At the r2SCAN, against HSE06's band edges level, H in an interstitial position in ordered AlAs0.8P0.2 (Cmc2_1) shows a donor level below the CBM of 1.55 eV, a H_i acceptor level above the VBM of 0.89 eV and a distance of the deepest charge transition level from the closer band edge of 0.89 eV. According to r2SCAN, against HSE06's band edges, H in an interstitial position in RbBa3(N3)Te3 (P2/m) has a donor level below the CBM of 1.47 eV, an acceptor level position above E_v of 1.50 eV and a distance of the deepest charge transition level from the closer band edge of 1.03 eV. At the r2SCAN+rVV10, against HSE06's band edges level, P on S's site in RbLiS (P4/nmm) shows a donor level below the CBM of 3.21 eV, a height of the impurity acceptor level above the valence-band edge of 1.91 eV and a distance of the deepest charge transition level from the closer band edge of 1.91 eV. At the r2SCAN+rVV10, against HSE06's band edges level, H in an interstitial position in RbSnBr3 (Cmc2_1) shows a donor level below the CBM of 1.63 eV, an acceptor level position above E_v of 1.02 eV and a distance of the deepest charge transition level from the closer band edge of 1.02 eV. According to r2SCAN+rVV10, against HSE06's band edges, a substitutional Te impurity at the I site in RaAcI5 (P2_1/m) has a donor level below the CBM of 2.56 eV, a dopant acceptor ionization energy E_A − E_V of 1.06 eV and a distance of the deepest charge transition level from the closer band edge of 1.06 eV. At the r2SCAN, against HSE06's band edges level, interstitial H in ZnSnAs2P12 (Pnma) (remark: relaxed again to a volume 10% larger than its try's) shows a donor level below the CBM of 0.75 eV, an acceptor level position above E_v of 0.88 eV, a distance of the deepest charge transition level from the closer band edge of 0.75 eV and a ΔE_form(H_i, q = +1, E_F = E_VBM) for a H2 gas reservoir of 0.77 eV. According to r2SCAN, against HSE06's band edges, a substitutional N impurity at the O site in InRhV2O8 (Pmma) has a donor level below the CBM of 1.85 eV, an acceptor level position above E_v of 1.61 eV and a distance of the deepest charge transition level from the closer band edge of 0.89 eV. According to r2SCAN, against HSE06's band edges, P on S's site in LaScS3 (Pnma) has a donor level below the CBM of 1.65 eV, a height of the impurity acceptor level above the valence-band edge of 1.14 eV and a distance of the deepest charge transition level from the closer band edge of 1.14 eV. At the r2SCAN+rVV10, against HSE06's band edges level, a substitutional P impurity at the S site in ordered Al2Te1.5S1.5 (Cm) shows a donor level below the CBM of 3.14 eV, a height of the impurity acceptor level above the valence-band edge of 0.84 eV and a distance of the deepest charge transition level from the closer band edge of 0.84 eV. According to r2SCAN+rVV10, against HSE06's band edges, H in an interstitial position in orthorhombic AgInS2 has a donor level below the CBM of 0.06 eV, a H_i acceptor level above the VBM of 1.55 eV and a distance of the deepest charge transition level from the closer band edge of 0.06 eV. According to r2SCAN+rVV10, against HSE06's band edges, a substitutional Li impurity at the Be site in ZnBeSe2 (Pna2_1) has a donor level below the CBM of 3.70 eV. According to r2SCAN+rVV10, against HSE06's band edges, a vacant Li site in KLiTe (P4/nmm) has a donor level below the CBM of 3.36 eV, an acceptor level position above E_v of 0.71 eV and a distance of the deepest charge transition level from the closer band edge of 0.71 eV. According to r2SCAN, against HSE06's band edges, a substitutional Li impurity at the Zn site in Zn3S2F2 (I-4m2) has a donor level below the CBM of 3.80 eV, a height of the impurity acceptor level above the valence-band edge of 1.04 eV and a distance of the deepest charge transition level from the closer band edge of 1.04 eV. According to r2SCAN+rVV10, against HSE06's band edges, a substitutional Sb impurity at the Te site in chalcopyrite CuAlTe2 has a donor level below the CBM of 2.26 eV, a height of the impurity acceptor level above the valence-band edge of 0.19 eV and a distance of the deepest charge transition level from the closer band edge of 0.19 eV. At the r2SCAN+rVV10, against HSE06's band edges level, interstitial H in RbGeBr3 (Cc) shows a donor level below the CBM of 1.79 eV, a H_i acceptor level above the VBM of 0.22 eV and a distance of the deepest charge transition level from the closer band edge of 0.22 eV. At the r2SCAN, against HSE06's band edges level, interstitial H in ZnRh2O4 (Fd-3m) shows a donor level below the CBM of 0.97 eV, an acceptor level position above E_v of 2.14 eV and a distance of the deepest charge transition level from the closer band edge of 0.97 eV. At the r2SCAN+rVV10, against HSE06's band edges level, a substitutional P impurity at the S site in Rb2PdS2 (Immm) shows a donor level below the CBM of 1.93 eV, a height of the impurity acceptor level above the valence-band edge of 1.63 eV and a distance of the deepest charge transition level from the closer band edge of 0.65 eV. According to r2SCAN+rVV10, against HSE06's band edges, H in an interstitial position in Ca3Sb2 (Pnma) has a donor level below the CBM of 1.22 eV, a H_i acceptor level above the VBM of 0.32 eV and a distance of the deepest charge transition level from the closer band edge of 0.32 eV. At the r2SCAN, against HSE06's band edges level, H in an interstitial position in NaYTe2 (R-3m) shows a donor level below the CBM of 1.09 eV, an acceptor level position above E_v of 0.81 eV and a distance of the deepest charge transition level from the closer band edge of 0.81 eV. At the r2SCAN, against HSE06's band edges level, H in an interstitial position in NaBiS2 (R-3m) shows a donor level below the CBM of 0.18 eV, an acceptor level position above E_v of 1.94 eV and a distance of the deepest charge transition level from the closer band edge of 0.18 eV. At the r2SCAN+rVV10, against HSE06's band edges level, H in an interstitial position in K2Se2S (Cmc2_1) shows a donor level below the CBM of 1.32 eV, a H_i acceptor level above the VBM of 1.03 eV and a distance of the deepest charge transition level from the closer band edge of 0.77 eV. At the r2SCAN+rVV10, against HSE06's band edges level, a substitutional Ge impurity at the Sb site in TlSbO3 (P-31c) shows a donor level below the CBM of 3.24 eV. At the r2SCAN, against HSE06's band edges level, a substitutional P impurity at the S site in KLiS (P4/nmm) shows a donor level below the CBM of 3.47 eV, a height of the impurity acceptor level above the valence-band edge of 1.93 eV and a distance of the deepest charge transition level from the closer band edge of 1.93 eV. According to r2SCAN+rVV10, against HSE06's band edges, interstitial H in Cs2AgSbCl6 (R-3m) has a donor level below the CBM of 1.51 eV, an acceptor level position above E_v of 1.29 eV and a distance of the deepest charge transition level from the closer band edge of 1.29 eV. According to r2SCAN+rVV10, against HSE06's band edges, a substitutional Se impurity at the Br site in Li2HfBr6 (R-3) has a donor level below the CBM of 3.29 eV, an acceptor level position above E_v of 1.77 eV and a distance of the deepest charge transition level from the closer band edge of 1.77 eV.